Calculated properties

amorphous InGaZnO4, O atom (neighbours Ga at 1.86 Å (which has 4 O), Ga at 2.04 Å (5 O), In at 2.15 Å (6 O)), defect-free, quenched sample 3, 1 eV broadening, energy scale calibrated to ZnO's measured peak | r2SCAN with a full core hole (remark: such values missed their lab check; a learned potential made the glass) | onset of the O K-edge absorption (where the cross-section reaches 0.25 Mb) 531.43 eV | centroid of the O K-edge absorption (over 528 to 548 eV) 538.42 eV | peak energy of the O K-edge absorption (1st of 3 peaks) 534.3 eV | peak energy of the O K-edge absorption (2nd of 3 peaks) 539.4 eV | peak energy of the O K-edge absorption (3rd of 3 peaks) 547.2 eV